Calculated properties

With r²SCAN, we obtain for La2ScFeO6 (space group R-3) a unit-cell parameter a of 5.691 angstrom, a unit-cell parameter c of 13.63 angstrom, a density of 6.186 g/cm³, a mean nearest-neighbor separation of 2.096 angstrom, a minimum distance from La to its nearest neighbors of 2.380 angstrom and a distance from lanthanum to the furthest atom in its first coordination sphere of 2.884 angstrom. With r²SCAN, we obtain for WSbI (space group P-6m2) (on the lattice of WAsI) a density of states at the Fermi level of 0.921 states/eV per atom. Calculations on a nanosheet of Ga1 In3 Se2 Te2 (uniaxial ΔL/L_0 = +2% along the in-plane direction orthogonal to a shortest lattice vector) with GGA-PBE yield a calculated band gap E_g of 1.26 eV. Calculations on rock-salt aluminum nitride (-1% biaxial strain parallel to (001)) with GGA-PBE yield an energy relative to the unstrained structure of 2.578 meV/atom and an average in-plane stress (tensile positive) of -4.869 GPa. Experiment gives CoS2 (Pa-3) an ordered moment of 0.9 μB (pyrite type, for Co, neutron diffraction and NMR). With GGA-PBE, we obtain for pyrite cobalt disulfide an electronic DOS in a window of about ±0.4 eV centered on the Fermi energy of 0.521 states/eV per atom, a spin polarization near E_F of 34.62 % and a highest spin moment of any atom of 0.786 Bohr magnetons. Calculations on In3Al5N8 (space group P3m1) (+2.25% shear strain between [1-100] and [0001]) with PBE0@PBE yield a calculated band gap E_g of 2.11 eV. Calculations on As2 Ba1 Hg1 Sr1 (space group P3m1) with WC yield a calculated band gap E_g of 0.00 eV. Calculations on strontium zinc tungstate (space group Fm-3m) with r²SCAN+rVV10 yield a calculated band gap E_g of 3.22 eV. With r²SCAN, we obtain for scandium tantalate (space group Cmmm) (remark: doubtful: it includes the strain energy of another functional's geometry) an enthalpy of formation of -3.43 eV/atom. Calculations on VSi2C2Sn (space group P3m1) with GGA-PBEsol yield an electronic DOS in a window of about ±0.2 eV centered on the Fermi energy of 0.457 states/eV per atom and a highest spin moment of any atom of 1.145 Bohr magnetons. Calculations on Al2 La1 O6 Y1 (space group I-42m) (-1% biaxial strain parallel to (001)) with PET-OMat-S (machine-learned potential) yield an average volume per atom of 10.6 Å^3/atom. With GGA-PBEsol, we obtain for KMgSb (space group P4/nmm) a m_e* of 0.28 m_e. With GGA-PBE, we obtain for Ge2 N2 O1 (space group Cmc2_1) (+0.5% biaxial strain parallel to (001)) a m_e* of 0.32 m_e. In the lab, unstrained MgSiO3 (enstatite, Pbca) shows a band gap of 8.8 eV (300 K, normal-incidence specular reflectance). With HSE06@PBE, we obtain for clinoenstatite (magnesium metasilicate) (shear strain of +1.12% between the [010] and [001] directions) a calculated minimum direct band gap of 6.496 eV. With LDA+U, we obtain for a nanosheet of ordered Cd0.5Zn0.5I2 an ionization potential of 6.21 eV. With GGA-PBEsol, we obtain for Sr2ZrTiO6 (space group Fm-3m) (+2% biaxial strain in the (111) plane, other dimensions held) a harmonic mean of the directional hole effective masses of 1.260 m_e, an energy relative to the unstrained structure of 11.94 meV/atom and an average in-plane stress (tensile positive) of 7.448 GPa. Calculations on Al2 In1 O6 Sc1 (space group R3) with GGA-PBE yield a calculated band gap E_g of 3.54 eV. Calculations on Ge1 O6 Si2 (space group C222) with GGA-PBEsol (remark: doubtful) yield a harmonic mean of the directional hole effective masses of 2.988 m_e. With GGA-PBE, we obtain for ordered ZnS0.5Se0.5 (space group P3m1) ((0001) plane strained biaxially by +3%, remaining dimensions unchanged) (remark: doubtful) an average high-frequency dielectric constant of 6.630 and an orientationally averaged refractive index in the long-wavelength limit of 2.575. As measured, unstrained LiNbO3 (R3c) has a smallest direct gap of 4.0 eV (single crystal, 298 K, direct transition). Calculations on paraelectric lithium niobate (under uniaxial strain of +3% in the [1-100] direction) with SCAN yield a calculated minimum direct band gap of 2.754 eV. Experiment gives Te (P3121) a band gap of 0.34 eV (300 K). With r²SCAN, we obtain for tellurium (space group C2/m) a calculated band gap E_g of 0.00 eV. With HSE06@PBE, we obtain for sodium thioarsenite (space group R3c) a calculated minimum direct band gap of 3.236 eV. With GGA-PBEsol, we obtain for nickel cobalt sulfide (space group Fd-3m) (under uniaxial strain of +1.5% in the [001] direction) a density of 5.175 g/cm³, a mean nearest-neighbor separation of 2.164 angstrom, a minimum distance from Co to its nearest neighbors of 2.218 angstrom, a distance from cobalt to the furthest atom in its first coordination sphere of 2.231 angstrom and an avg. transverse strain ε_T of -0.441 %. Calculations on Ba2 Nb1 O6 Ti1 (space group P4/mmm) with PET-OMat-S (machine-learned potential) yield an average volume per atom of 13.8 Å^3/atom. Calculations on ordered Cd0.5Zn0.5Te (space group Cm) (-1.5% biaxial strain parallel to (001)) with r²SCAN yield a distance from cadmium to the furthest atom in its first coordination sphere of 2.836 angstrom and an ε_⊥ (normal to the (001) plane) of 1.484 %. With GGA-PBEsol, we obtain for Bi1 In5 Sb4 (space group R3m) (under uniaxial strain of +0.75% in the [0001] direction) a unit-cell parameter a of 4.635 angstrom, a unit-cell parameter c of 57.15 angstrom, a density of 5.949 g/cm³, a mean nearest-neighbor separation of 2.839 angstrom, a minimum distance from Sb to its nearest neighbors of 2.833 angstrom and a distance from antimony to the furthest atom in its first coordination sphere of 2.838 angstrom. With GGA-PBE, we obtain for Mg2Hg4Se3Te3 (space group P3m1) an enthalpy of formation of -0.52 eV/atom. Calculations on Al1 In3 N6 Y2 (space group Cm) with PET-OMAD-S (machine-learned potential) (remark: without LO-TO splitting) yield a highest optical phonon frequency at Γ of 635 1/cm. Calculations on lanthanum lutetium oxide (space group P3m1) with GGA-PBEsol yield an enthalpy of formation of -3.45 eV/atom. With GGA-PBEsol, we obtain for NiAu2Cu (space group C2/m) (at 3 GPa) an average volume per atom of 14.1 Å^3/atom. Calculations on ScIn2AlO6 (space group R3) (on the lattice of ScGa2AlO6) with GGA-PBE yield a m_e* of 0.39 m_e. Calculations on titanium dioxide (space group P3_221) ((11-20) plane strained biaxially by +2.4%, remaining dimensions unchanged) with GGA-PBEsol yield an energy relative to the unstrained structure of 11.24 meV/atom and an average in-plane stress (tensile positive) of 4.019 GPa.